First-principles data

When the reactant complex of the gas-phase ligand exchange In(CH3)3 + Si(CH3)3(N(CH3)2) → In(N(CH3)2)(CH3)2 + Si(CH3)4 (total electron spin 0) is calculated with ωB97X-D3(BJ), the length of the In–C bond that is cleaved in the reaction is 2.17 Å, the Mayer bond order for the indium–carbon bond that undergoes cleavage in the reaction is 1.03, the length of the Si–N bond that is cleaved in the reaction is 1.79 Å, the Mayer bond order for the silicon–nitrogen bond that undergoes cleavage in the reaction is 0.87, the d(In–N) for the bond formed by the reaction is 2.41 Å and the Mayer bond order of the new In–N bond made by the reaction is 0.22.

When the transition state of the gas-phase protolysis In(CH3)(NH2)2 + NH3 → In(NH2)3 + CH4 (singlet path) is calculated with ωB97X-D3(BJ), the In-C distance (breaking bond) is 2.47 Å, the MBO of the breaking In–C bond is 0.50, the H-N distance (breaking bond) is 1.32 Å, the MBO of the breaking H–N bond is 0.42, the In-N distance (forming bond) is 2.17 Å and the MBO of the forming In–N bond is 0.58.